Calculated properties

With r2SCAN-D4//ωB97X-D3(BJ), we obtain for the gas-phase ligand exchange Ru(CH2CHCH2)2(cod) + BH3 → RuH(CH2CHCH2)(cod) + BH2CH2CHCH2 (cod: 1,5-cyclooctadiene) (remark: not checked against measurements) a reaction enthalpy at 298 K of 38.6 kJ/mol.
With HSE06, we obtain for an O vacancy holding one H (charge 0; as H on metal; the missing O was bonded to 3 Ga; nearest metals Ga at 1.7 Å, Ga at 1.9 Å, Ga at 2.2 Å, In at 3.1 Å and Ga at 3.4 Å) in amorphous oxide of In and Ga in the atomic ratio 1:5 (remark: not checked against measurements; a learned potential made the glass) an energy relative to the mean of the two neighbouring charge states (positive if this form is never stable) of 1.10 eV.
With r2SCAN, we obtain for the C_S-V_W complex in tungstenite (WS2) [P6_3/mmc] (2H polytype, at the measured lattice, charge -2, C1 symmetry, local vibrational mode: the 2nd highest of 4) an isotope shift of the harmonic wavenumber (¹³C in place of ¹²C at the defect's C) of -23.8 cm-1.
With binary-encounter-Bethe (BEB) theory on G0W0 levels//ωB97X-D3(BJ), we obtain for gaseous NbCl4 (name: niobium tetrachloride) (remark: not checked against measurements) a total electron-impact ionization cross section at 10 eV of 0.154 Å², a total electron-impact ionization cross section at 12 eV of 0.316 Å², a total electron-impact ionization cross section at 15 eV of 2.49 Å², a total electron-impact ionization cross section at 20 eV of 7.11 Å², a total electron-impact ionization cross section at 30 eV of 12.9 Å² and a total electron-impact ionization cross section at 50 eV of 17.3 Å².
With r2SCAN, we obtain for a Zn atom (bonded to 4 O; 2.09 Å from the defect) at an O vacancy (charge +2; the missing O was bonded to 4 Zn; nearest metals Zn at 2.1 Å, Zn at 2.4 Å, Zn at 2.5 Å, Zn at 3.1 Å and Zn at 3.2 Å) in amorphous oxide of In and Zn in the atomic ratio 1:5 (remark: not checked against measurements; a learned potential made the glass; includes a lasting rearrangement of the glass; without the cell's charged background, about 0.2 eV higher per unit of positive charge; with the core hole its sign may differ) an initial-state Zn 1s binding-energy shift (relative to its element's mean in the defect-free film) of 0.48 eV and an initial-state Zn 1s binding-energy shift (relative to the same atom without the defect) of 0.52 eV.
Calculations on SiCl3CH3 adsorbed on Co/Si-terminated CoSi2(110) with rev-vdW-DF2 yield a shortest bond from adsorbate Cl to surface Co of 2.60 Å, a C-H bond length within the adsorbate of 1.10 Å, a C-Si bond length within the adsorbate of 1.84 Å and a longest Si-Cl bond length within the adsorbate of 2.10 Å.
With r2SCAN+rVV10, we obtain for the band of the Si-O stretch of OH bonded to Si (mixed with the motion of the slab's own bonds; 4 modes per cell) at the reacting site after the step O-H* + SiMe3(NEt2) → O-SiMe2(NEt2)* + CH4 on a-SiO2 (4.1 OH/nm²) (1.5 nm² supercell) (remark: such values missed their lab check in r2SCAN+rVV10; one small patch, and a learned potential made the glass; the product may have lower forms) a harmonic wavenumber (intensity-weighted mean) of 961 cm-1 and a harmonic wavenumber with D in place of H of 913 cm-1.
Calculations on the band of the symmetric Si-C stretch of CH3 bonded to Si (mixed with the Al-O stretch of O bonded to Al and Si; one mode per cell) at the reacting site after the step O-H* + SiMe3(NMe2) → O-SiMe3* + HNMe2 on a-Al2O3 (7.2 OH/nm²) (1.1 nm² supercell) with PBEsol (remark: such values missed their lab check in r2SCAN+rVV10; one small patch, and a learned potential made the glass; the product may have lower forms) yield a harmonic wavenumber of 637 cm-1.